Computed values

When S replacing O (S_O) in alpha-quartz SiO2 is calculated with HSE06, the distance from the S atom to its nearest neighbour, Si (charge +1) is 2.17 Å, the displacement of the S atom from the lattice site (charge +1) is 0.66 Å, the distance from the S atom to its nearest neighbour, Si (charge 0) is 2.06 Å, the displacement of the S atom from the lattice site (charge 0) is 0.64 Å, the distance from the S atom to its nearest neighbour, Si (charge -2) is 2.05 Å and the displacement of the S atom from the lattice site (charge -2) is 0.65 Å.